Calculated properties

According to PET-OMat-S+D3(BJ) (machine-learned potential), AlGaN2 (P4/mmm) (+0.5% uniaxial strain along [110]) has a volume per atom of 8.9 Å3/atom.
According to PBE+U, SrV2F10 (C2, no. 5) has a magnetization M of 0.00 Bohr magnetons per atom.
At the PET-OMat-S (machine-learned potential) level, W3Ru3AlSi2 (P-62m, no. 189) (pressure: 2 GPa) shows a volume per atom of 14.3 Å3/atom.
At the optB88-vdW level, sulvanite-type Cu3TaSe4 (P-43m, no. 215) (uniaxial strain ε = +2.4% along [111]) shows a volume per atom of 23.5 Å3/atom.
According to rigid-ion Morse (force field), CoZnSiO4 (Imma, no. 74) (+1% (100) biaxial strain) has a strain energy of 2.142 meV per atom and a mean in-plane stress (negative in compression) of 3.410 GPa.
According to DFT-LDA, Fe3Co4PtNi4 (Pmm2, no. 25) has a magnetization M of 1.39 Bohr magnetons per atom.
According to rev-vdW-DF2, WVSe4 (P-6m2) (on the lattice of WMoSe4) has a magnetization M of 0.15 Bohr magnetons per atom.
At the DFT (PBE) level, Sn3Si2GeO12 (P2) (remark: doubtful) shows a hole conductivity effective mass (directional harmonic mean) of 5.196 m_e.
At the DFT (PBEsol) level, HfSiGe2 (P3m1, no. 156) shows a D_calc of 6.050 g/cm3, a mean nearest-neighbor separation of 2.484 angstrom, a lattice parameter along the a axis of 3.981 angstrom, a cell parameter along the c axis of 21.11 angstrom and a mean bond length between the Hf site and its 4 nearest neighbours of 2.605 angstrom.
According to r2SCAN meta-GGA, CoCuAl (Imma) has a DOS near EF (about ±0.2 eV) of 0.416 states/eV per atom, a degree of spin polarisation around EF of 11.97 % and a maximum local spin moment of 1.325 μB.
According to DFT (PBE), CrFeCN (P3m1, no. 156) ((0001) biaxial strain, ε∥ = -2.4%, ε⊥ = 0) (remark: doubtful) has a maximum distance from N to its first-shell neighbors of 2.101 angstrom.
At the DFT (PBE) level, MoRuSe2Te2 (P2/m, no. 10) (pressure: 2 GPa) shows a DOS near EF (about ±0.2 eV) of 0.436 states/eV per atom.
According to MACE-MPA-0 (machine-learned potential), Au9Ag2CuIn3 (P3m1, no. 156) (remark: without LO-TO splitting) has a maximum zone-center phonon frequency (no LO-TO splitting) of 172 1/cm.
According to MACE-MPA-0 (machine-learned potential), Ga2NAs (R3m, no. 160) (under +2.25% shear between [11-20] and [0001]) has a strain energy of 0.868 meV per atom and a shearing stress (τ) of 0.712 GPa.
According to MS2, beta-quartz SiO2 has a calculated E_gap of 5.95 eV. Experiment gives SiO2 (amorphous) a band gap of 9.1 eV.
According to DFT (PBEsol), ordered Cd0.875Zn0.125S (P3m1, no. 156) has a CBM effective mass of 0.12 m_e.
According to DFT (PBE), ordered Ta0.5Nb0.5WMo (Amm2, no. 38) ((100) biaxial strain, ε∥ = +1.6%, ε⊥ = 0) has a DOS near EF (about ±0.2 eV) of 0.492 states/eV per atom.
At the DFT (PBE) level, CdZn5SeTe5 (P3m1, no. 156) shows a CBM effective mass of 0.11 m_e.
According to DFT (PBE), CuGaHfTiO6 (R3, no. 146) (remark: doubtful) has a hole conductivity effective mass (directional harmonic mean) of 4.553 m_e.
At the PET-OMAD-S (machine-learned potential) level, MgHg2S3 (Pmn21) shows a heat of formation of -0.60 eV/atom.
At the TPSS level, VWS3Se (P3m1, no. 156) (remark: doubtful: it includes the strain energy of another functional's geometry) shows a heat of formation of -0.79 eV/atom.
According to DFT-LDA, NaAu2Ag2P4 (P-3m1, no. 164) has a heat of formation of 0.03 eV/atom.
According to DFT (PBEsol), β-Si3N4 (P63/m) (+1% biaxial strain in the (10-10) plane) has a hole conductivity effective mass (directional harmonic mean) of 0.997 m_e, a strain energy of 2.931 meV per atom and a mean in-plane stress (negative in compression) of 4.591 GPa.
According to DFT (PBE), sphalerite (ZnS) has a calculated minimum vertical band gap of 2.009 eV. As measured, ZnS (F-43m) has a band gap of 3.8 eV (cubic, single crystal).